DFT results

Crystal	Space group	System	Functional	Resistivity from phonons at 300 K (in the basal plane) [μΩ cm]	Resistivity from phonons at 300 K (along c) [μΩ cm]	Electron-phonon coupling constant λ	Electrons' mean free path at 300 K [nm]	observed
TiAl3-type TaNi3	-	-	r²SCAN	8.818	11.67	0.158	14.64	-
Sc2PN	#166	-	GGA-PBEsol	19.31	40.21	0.280	10.42	-
CaPtSiGe2	I4mm	-	r²SCAN	21.08	26.35	0.533	7.742	-
RuNiIr	#107	-	r²SCAN	10.10	14.32	0.457	4.855	-
Hf2Zr2Al3	#191	-	r²SCAN	32.10	18.34	0.278	7.730	-
NbRh4Al5	#123	at the lattice parameters of NbNi4Al5	GGA-PBEsol	8.291	10.69	0.176	24.32	-
AlB2-type vanadium diboride	-	-	r²SCAN	9.186	6.426	0.314	9.527	resistivity = 16 μΩ cm (AlB2 type, 293 K), resistivity = 22.7 μΩ cm (298 K, probably sintered sample)
CdHfZn4	P6/mmm	-	r²SCAN	12.90	10.02	0.317	11.81	-